First-principles data

We ran r2SCAN meta-GGA on N on C's site next to O on C's site in 4H-SiC [P63mc] (on the hexagonal site of C and the hexagonal site of C, net spin 1 μB at charge +2 and 0 μB at charge +1, in a metastable form at charge +1) (remark: the pair isn't bound at some charges; such barriers missed their lab check, and real ones can be far lower) and found that its Marcus barrier height for hole trapping at the defect with charge +1 is 0.11 eV.